Computed values

amorphous ternary oxide containing indium and gallium in a mole ratio of 1 to 5, O atom (bonded to 1 In and 2 Ga; 2.53 Å from the defect) at an O vacancy holding two H (charge 0; as two H on metals; the missing O was bonded to 3 Ga; nearest metals Ga at 2.0 Å, Ga at 2.0 Å, Ga at 2.5 Å, Ga at 3.2 Å and Ga at 3.6 Å) / r2SCAN (remark: such values missed their lab check; a learned potential made the glass) / C_Q(¹⁷O) 6.03 MHz / electric-field-gradient (EFG) asymmetry η 0.58
hydroxylated α-cristobalite SiO2(101) with 4.9 single silanols per nm², reaction O-Hf(NEt2)3* + H2S → O-Hf(NEt2)2(SH)* + HNEt2 (co-reactant's ligand exchange; following O-H* + Hf(NEt2)4 → O-Hf(NEt2)3* + HNEt2; the grafted Hf is bonded to one O and one OH of the surface), 1.63 nm² cell / rev-vdW-DF2//r2SCAN+rVV10 (remark: not checked against measurements) / adsorption energy before reaction (negative if bound) -0.43 eV / E_rxn (separated products vs. separated reactants) -0.15 eV / reaction energy ΔE, separated reactants → separated products, at the most favorable site found -0.46 eV / reaction energy ΔE, separated reactants → adsorbed products (before desorption) -0.58 eV / desorption energy of the gas-phase product 0.43 eV
the gas-phase dissociative electron attachment e⁻ + CF3CH2CH3 → CF3CH2CH2 + H⁻, parent molecule: 1,1,1-trifluoropropane / r2SCAN-D4//ωB97X-D3(BJ) (remark: not checked against measurements) / thermodynamic energy threshold E_thr at 0 K 3.45 eV
the reaction Ni(CH2CHCH2)* + H* → Ni* + CH3CHCH2* on Ni/Si-terminated NiSi(111) / r2SCAN+rVV10//rev-vdW-DF2 (remark: this method puts whole depositions too far uphill) / reaction energy relative to isolated adsorbed species, without coadsorbate interactions 0.03 eV
B-Ta2O5 (space group C2/c, no. 15), Li_Ta center / HSE06 (remark: the host's gap is unsure) / ε(+2/+1) − Ev 0.76 eV / Ec − ε(+2/+1) 4.00 eV / ε(+1/0) − Ev 1.49 eV / Ec − ε(+1/0) 3.27 eV / ε(0/-1) − Ev 1.81 eV / Ec − ε(0/-1) 2.95 eV
bare Mo(110) slab, surface Mo atom (bonded to 10 Mo, and to F and W of the adsorbate; level with the adsorbate-free surface's top heavy atom; one of 2 alike) beside the adsorbed product of the step WF6 → WF5* + F*, coverage 0.89 per nm² / PBEsol ΔSCF on r2SCAN+rVV10 geometries (remark: its lab check passed, but had no case like this; the product may have lower forms) / Mo 3d5/2 XPS peak position on a Fermi-referenced binding-energy scale calibrated with one measured line 227.82 eV / Mo 3d5/2 chemical shift referenced to the substrate's own Mo 3d5/2 line -0.08 eV
hydrogenated amorphous silicon carbonitride (SiCN:H) with 21% H (modelled as Si46N32C26H28), reaction Si-H + H2O → Si-OH + H2 of one molecule with one Si-H bond, at one 1.49 Å bond picked as typical, with the attacked Si bonded to 1 H, 1 N and 2 C, and the leaving H to 1 Si / transition-state theory on r2SCAN+rVV10 (remark: not checked against measurements; the glass is a bond-switching model; other bonds change too; this glass's gap and easiest reactions may be those of defects; no tunnelling or back reaction) / common logarithm of the rate constant in s⁻¹ at T = 400 °C, given a molecule neighboring the bond 0.8 / log₁₀ of the pseudo-first-order rate constant per bond in s⁻¹, in equilibrium with gas at 1 bar and 400 °C -5.0 / common logarithm of the rate constant in s⁻¹ at T = 900 °C, given a molecule neighboring the bond 6.0 / log₁₀ of the pseudo-first-order rate constant per bond in s⁻¹, in equilibrium with gas at 1 bar and 900 °C -0.6
isolated Cu adatom on Cu(100) with 0.25 ML of Zn substituted into the surface layer / transition-state theory on r2SCAN+rVV10 (remark: not checked against measurements; the added element's arrangement is assumed; the prefactor is assumed, and may be tenfold off) / site-exchange rate per path with a top-layer atom, 25 °C 1.4 s⁻¹ / site-exchange rate per path with a top-layer atom, 100 °C 440 s⁻¹ / site-exchange rate per path with a top-layer atom, 250 °C 310000 s⁻¹ / site-exchange rate per path with a top-layer atom, 400 °C 1.2e+07 s⁻¹